{"compound": "acetic acid adsorbed on α-cristobalite SiO2(101) with 4.9 single silanols per nm²", "system": "molecularly adsorbed at 0.61 per nm²", "method": "RPA@PBEsol//r²SCAN+rVV10", "remark": "the same calculation in CCSD(T)-corrected RPA+rSE missed its lab check", "electronic adsorption energy ΔE_ads, exothermic negative [eV]": -0.72}
{"compound": "adsorption system of SiI4 on hydroxylated TiO2(001) (anatase), 4.7 terminal OH nm^-2", "system": "molecularly adsorbed at 0.78 per nm²", "method": "r²SCAN+rVV10", "remark": "not checked against measurements; the real surface's reconstruction is left out", "electronic adsorption energy ΔE_ads, exothermic negative [eV]": -0.68}
{"compound": "MeOH adsorbed on bare β-Mo2N(001)", "system": "molecularly adsorbed at 0.69 per nm²", "method": "RPBE", "remark": "the same calculation in r2SCAN+rVV10 missed its lab check; the surface is metastable, as it has a lower form", "electronic adsorption energy ΔE_ads, exothermic negative [eV]": -0.35}
{"compound": "3-hexyne adsorbed on hydroxylated α-Al2O3(0001), with 15.3 bridging OH per nm²", "system": "molecularly adsorbed at 0.73 per nm²", "method": "RPBE-D3//r²SCAN+rVV10", "remark": "not checked against measurements", "electronic adsorption energy ΔE_ads, exothermic negative [eV]": -0.82}
{"compound": "(CH3)3CNH2 on the (0001) surface of ruthenium", "method": "rev-vdW-DF2", "remark": "this method missed its lab check", "adsorbate binding energy (negative = attractive) [eV]": -1.44, "ΔE_form with CH4, NH3 and H2 gases as the energy reference [eV]": 1.16}
{"compound": "SiMe4 adsorbed on a free monolayer of MoS2", "system": "molecularly adsorbed at 0.72 per nm²", "method": "HSE06-D3//r²SCAN+rVV10", "remark": "not checked against measurements", "electronic adsorption energy ΔE_ads, exothermic negative [eV]": -0.53}
{"compound": "NH2 adsorbed on hydroxylated bixbyite Y2O3(111), with 3.1 bridging OH per nm²", "system": "coverage 0.52 per nm², intact", "method": "RPBE-D3//r²SCAN+rVV10", "remark": "not checked against measurements", "electronic adsorption energy ΔE_ads, exothermic negative [eV]": -0.82}
{"compound": "CH3C(CH3)O on the (110) surface of tungsten", "method": "RPBE//rev-vdW-DF2", "remark": "the same calculation in rev-vdW-DF2 missed its lab check", "adsorbate binding energy (negative = attractive) [eV]": -0.73, "ΔE_form with CH4, H2O and H2 gases as the energy reference [eV]": 2.45}
{"compound": "RuO4 adsorbate on a clean amorphous InGaZnO4 substrate", "system": "molecularly adsorbed at 0.86 per nm²", "method": "r²SCAN+rVV10", "remark": "not checked against measurements; one small patch, and a learned potential made the glass", "electronic adsorption energy ΔE_ads, exothermic negative [eV]": -1.30}
{"compound": "Al(N(CH3)2)2Br* on Al-terminated Al3Ti(110)", "method": "r²SCAN+rVV10//rev-vdW-DF2", "remark": "the same calculation in rev-vdW-DF2 missed its lab check", "adsorbate binding energy (negative = attractive) [eV]": -3.03, "formation energy relative to Al(s), HBr(g), CH4(g), NH3(g) and H2(g) [eV]": -0.39}
{"compound": "SiO on the (111) surface of molybdenum", "method": "r²SCAN+rVV10//rev-vdW-DF2", "remark": "the same calculation in rev-vdW-DF2 missed its lab check", "adsorbate binding energy (negative = attractive) [eV]": -4.70, "ΔE_form with H2O, SiH4 and H2 gases as the energy reference [eV]": -2.95}
{"compound": "HfCl4 adsorbed on bare bixbyite In2O3(111)", "system": "coverage 0.56 per nm², intact", "method": "RPA+rSE@PBEsol//r²SCAN+rVV10", "remark": "not checked against measurements; partly dissociated, with a bond stretched by over 18%; at best metastable, as a reacted form is lower in r2SCAN+rVV10", "electronic adsorption energy ΔE_ads, exothermic negative [eV]": -2.67}
{"compound": "trisilylamine adsorbed on θ-TaN(0001), with a full layer of NH in the places of the next N", "system": "coverage 1.12 per nm², intact", "method": "rev-vdW-DF2", "remark": "not checked against measurements; an idealized termination", "electronic adsorption energy ΔE_ads, exothermic negative [eV]": -0.49}
{"compound": "H2O adsorbed on Al/Ni-terminated NiAl(110)", "method": "rev-vdW-DF2", "remark": "this method missed its lab check", "adsorbate binding energy (negative = attractive) [eV]": -0.55}
{"compound": "Mo(NMe2)4 adsorbed on amorphous Si2N2O with 1.7 NH2, 3.4 OH and 3.4 NH per nm²", "system": "molecularly adsorbed at 0.85 per nm²", "method": "r²SCAN+rVV10", "remark": "not checked against measurements; one small patch, and a learned potential made the glass; the surface is metastable, as it has a lower form", "electronic adsorption energy ΔE_ads, exothermic negative [eV]": -0.85}
{"compound": "ZnMe2 adsorbed on bare wurtzite ZnO(10-10)", "system": "coverage 0.75 per nm², intact", "method": "rev-vdW-DF2//r²SCAN+rVV10", "remark": "not checked against measurements; at best metastable, as a reacted form is lower in r2SCAN+rVV10", "electronic adsorption energy ΔE_ads, exothermic negative [eV]": -1.00}